Computed values

## ReW3S6Se2 (P3m1)
PBE+D3(BJ) results
ρ: 8.380 g/cm^3
avg. NN distance rNN: 2.425 Å
lattice constant a: 3.196 Å
unit cell dimension c: 24.37 Å
average distance between W and its 6 nearest neighbours: 2.451 Å
average distance between Re and its 6 nearest neighbours: 2.388 Å